Simulation summary

Na2TlNbO4 [I-42m], +1% biaxial strain in the (110) plane; DFT (r2SCAN); reciprocal of the direction-averaged inverse hole effective mass: 2.213 m_e; energy difference ΔE with respect to the unstrained lattice: 0.378 meV/atom; average in-plane stress (tensile positive): 0.481 GPa